Calculations on the (041) surface of ScNiAl2 (Cmcm) (no spin) with DFT-r2SCAN yield a work function Φ of 3.92 eV.
Calculations on the (201) surface plane of pyrite cobalt disulfide with DFT-r2SCAN yield a work function Φ of 5.16 eV.
Calculations on the (001) surface plane of KCo₂Ge₂ (I4/mmm) with DFT-r2SCAN yield a work function Φ of 1.27 eV.
With DFT-r2SCAN, we obtain for the (112̄0) surface plane of Nb₂W₆Mn (P3̄m1) a work function Φ of 4.74 eV.